Simulation summary

Q: What does PBEsol on HSE06 geometries give for the Fe(i) defect in 4H-carborundum (#186) (4H polytype, charge 0, spin 1, about C3v symmetry, nucleus: C with 1 Fe at 1.83 Å and 4 Si at 1.84 to 2.05 Å, 1.83 Å from the atom with the most spin)?
A: The isotropic ¹³C hyperfine coupling a is -0.13 MHz, the axial ¹³C hyperfine coupling b (A∥ = a + 2b) is -6.00 MHz and the net spin on the atom (in its Voronoi cell) is 0.313 electrons.